At the rev-vdW-DF2 level, PF3 adsorbed on Si-terminated MnP-type RhSi(011) (axes b < a < c) shows a shortest bond from adsorbate P to surface Rh of 2.22 Å and a longest F-P bond length within the adsorbate of 1.59 Å.
According to rev-vdW-DF2, PH3 on the (111) surface of rhodium has a shortest bond from adsorbate P to surface Rh of 2.22 Å and a P-H bond length within the adsorbate of 1.42 Å.